DFT results

At the PBEsol on HSE06 geometries level, a defect pair of a calcium atom occupying a hafnium lattice site and a niobium atom occupying a hafnium lattice site in monoclinic hafnia (charge -2, spin 1/2, about C1 symmetry, nucleus: Hf with 7 O at 2.05 to 2.24 Å, 3.41 Å from the atom with the most spin) (remark: hardly checked against measurements for such a metal; the isotropic part lacks core polarization) shows an A<sub>iso</sub>(¹⁷⁷Hf) of 18.9 MHz and a dipolar ¹⁷⁷Hf hyperfine coupling constant T (A∥ = a<sub>iso</sub> + 2T) of 0.37 MHz.